{"formula": "PbSi₂", "sg": "#156", "case": "V_Si⁰ (site 6 of 8), supercell of 36 atoms", "xc": "DFT (PBEsol)", "mean outward shift of the defect site's first shell of neighbours [Å]": -0.742, "largest shift of a host atom [Å]": 0.742}